crystal, space group, system, functional, remark, result
TaSeTe, P3m1, "two-dimensional crystal, number of layers: 1", rVV10, -, "near-Fermi-level density of states (DOS, window half-width ≈ 0.2 eV) 0.763 states/eV per atom"
GeSiCSn, Pmm2, "(010) face, 5.6-Å-thick slab", r2SCAN+D3(BJ), -, "near-Fermi-level density of states (DOS, window half-width ≈ 0.2 eV) 0.412 states/eV per atom"
La5Cu4Zn, P4/mmm, -, r2SCAN+D4, -, "near-Fermi-level density of states (DOS, window half-width ≈ 0.2 eV) 0.857 states/eV per atom"
HfMnIrRh, F-43m, -, DFT-r2SCAN, -, "near-Fermi-level density of states (DOS, window half-width ≈ 0.2 eV) 0.306 states/eV per atom; average band velocity magnitude at EF 4.117 10⁵ m/s; spin polarization near the Fermi level 26.70 %; highest spin magnetic moment among all atomic sites 3.945 μ_B"
MnIr2Al4, R-3m, "(0001) surface, 6.7 Å film", optB88-vdW, -, "near-Fermi-level density of states (DOS, window half-width ≈ 0.2 eV) 0.631 states/eV per atom; spin polarization near the Fermi level -47.14 %; highest spin magnetic moment among all atomic sites 2.970 μ_B"
Ta3TiC4, R-3m, "(11-20) face, 7.8-Å-thick slab", DFT-r2SCAN, -, "near-Fermi-level density of states (DOS, window half-width ≈ 0.2 eV) 0.317 states/eV per atom"
NiAu2Zn2, C2/m, "(001) face, 15.9-Å-thick slab", DFT-r2SCAN, -, "near-Fermi-level density of states (DOS, window half-width ≈ 0.2 eV) 0.412 states/eV per atom"
Fe2GeSi, P4/mmm, "(110) surface, 5.9 Å film", DFT-r2SCAN, -, "near-Fermi-level density of states (DOS, window half-width ≈ 0.2 eV) 0.729 states/eV per atom; spin polarization near the Fermi level -59.62 %; highest spin magnetic moment among all atomic sites 2.416 μ_B"
Co2PtNi3, Amm2, -, optPBE-vdW, -, "near-Fermi-level density of states (DOS, window half-width ≈ 0.2 eV) 1.184 states/eV per atom; spin polarization near the Fermi level -73.07 %; highest spin magnetic moment among all atomic sites 1.766 μ_B"
Ta2NbAsP2, -, "film with its surfaces parallel to the (010) planes, approximately 15 Å in thickness, {10-10}-oriented in the parent hexagonal frame, tungsten in place of the outermost tantalum", BEEF-vdW, -, "near-Fermi-level density of states (DOS, window half-width ≈ 0.2 eV) 0.538 states/eV per atom"
V5Ir, Cmmm, "(010) face, 12.5-Å-thick slab", r2SCAN+SOC, -, "near-Fermi-level density of states (DOS, window half-width ≈ 0.2 eV) 0.973 states/eV per atom"
Sc4InGeC2, P-6m2, "(11-20) surface, 8.2 Å film", DFT-PBEsol, doubtful, "near-Fermi-level density of states (DOS, window half-width ≈ 0.2 eV) 0.446 states/eV per atom"
Sc6Ge2PTe3, C2/m, "(010) face, 5.9-Å-thick slab", BEEF-vdW, -, "near-Fermi-level density of states (DOS, window half-width ≈ 0.2 eV) 0.903 states/eV per atom"
AuSn2Bi, R3m, "(11-20) face, 8.5-Å-thick slab", MVS, doubtful, "near-Fermi-level density of states (DOS, window half-width ≈ 0.2 eV) 0.526 states/eV per atom"
CoPd4Al5, P4/mmm, "(101) surface, 5.8 Å film", DFT-HSE06, -, "near-Fermi-level density of states (DOS, window half-width ≈ 0.2 eV) 0.307 states/eV per atom; spin polarization near the Fermi level -5.18 %; highest spin magnetic moment among all atomic sites 1.481 μ_B"
WRu5, -, "film with its surfaces parallel to the (10-10) planes, approximately 8 Å in thickness, {11-20}-oriented in the parent hexagonal frame, iridium in place of the outermost ruthenium", DFT-PBEsol, -, "near-Fermi-level density of states (DOS, window half-width ≈ 0.2 eV) 1.090 states/eV per atom"
W3Mo2Ni, Amm2, "(110) face, 7.8-Å-thick slab", DFT-PBEsol, -, "near-Fermi-level density of states (DOS, window half-width ≈ 0.2 eV) 0.975 states/eV per atom"
Sc4Zn3Si, R-3m, "(10-10) face, 6.7-Å-thick slab", GAM, -, "near-Fermi-level density of states (DOS, window half-width ≈ 0.2 eV) 0.921 states/eV per atom"
ordered In0.6Ga0.4Te, I4/mmm, "(110) face, 9.1-Å-thick slab", r2SCAN+SOC, doubtful, "near-Fermi-level density of states (DOS, window half-width ≈ 0.2 eV) 0.400 states/eV per atom"
MoPd2, Cmcm, "(100) face, 16.4-Å-thick slab", DFT (LDA), -, "near-Fermi-level density of states (DOS, window half-width ≈ 0.2 eV) 0.924 states/eV per atom"
Au4CuGa, Cmmm, "(100) face, 8.3-Å-thick slab", DFT-HSE06, -, "near-Fermi-level density of states (DOS, window half-width ≈ 0.2 eV) 0.246 states/eV per atom"
SmTl, Pm-3m, -, DFT-PBEsol, -, "near-Fermi-level density of states (DOS, window half-width ≈ 0.2 eV) 5.050 states/eV per atom; average band velocity magnitude at EF 0.774 10⁵ m/s; spin polarization near the Fermi level 88.39 %; highest spin magnetic moment among all atomic sites 5.735 μ_B"
Hf2VC3, I4/mmm, -, DFT-HSE06, -, "near-Fermi-level density of states (DOS, window half-width ≈ 0.2 eV) 0.274 states/eV per atom"
BaCuGa2, Cmcm, "(110) surface, 7.8 Å film", DFT-HSE06, -, "near-Fermi-level density of states (DOS, window half-width ≈ 0.2 eV) 0.570 states/eV per atom"
In8GaSn6, R-3, "(10-11) face, 13.6-Å-thick slab", DFT-r2SCAN, -, "near-Fermi-level density of states (DOS, window half-width ≈ 0.2 eV) 0.418 states/eV per atom"
AuAg4, -, "film with its surfaces parallel to the (001) planes, parent-cubic {100} orientation, thickness of about 10 Å, with replacement of the outermost silver by lithium", DFT-r2SCAN, -, "near-Fermi-level density of states (DOS, window half-width ≈ 0.2 eV) 0.326 states/eV per atom"
InAu2Sb, P-6m2, "(11-20) face, 8.6-Å-thick slab", DFT-PBEsol, doubtful, "near-Fermi-level density of states (DOS, window half-width ≈ 0.2 eV) 0.495 states/eV per atom"
Ca6Pd2Ge, P-62m, "(10-10) surface, 20.1 Å film", BEEF-vdW, -, "near-Fermi-level density of states (DOS, window half-width ≈ 0.2 eV) 0.771 states/eV per atom"
ScRh3, Pm-3m, "(311) surface, 4.7 Å film", DFT (LDA), -, "near-Fermi-level density of states (DOS, window half-width ≈ 0.2 eV) 1.693 states/eV per atom"
Mo3GeSi5, Imm2, "(010) face, 19.3-Å-thick slab", DFT (LDA), -, "near-Fermi-level density of states (DOS, window half-width ≈ 0.2 eV) 0.339 states/eV per atom"
NbMoAl6, C2/m, -, DFT-r2SCAN, -, "near-Fermi-level density of states (DOS, window half-width ≈ 0.2 eV) 0.167 states/eV per atom; spin polarization near the Fermi level 12.46 %; highest spin magnetic moment among all atomic sites 0.524 μ_B"
Pt3Cu2, P4/m, "(110) face, 8.6-Å-thick slab", DFT-HSE06, -, "near-Fermi-level density of states (DOS, window half-width ≈ 0.2 eV) 0.584 states/eV per atom"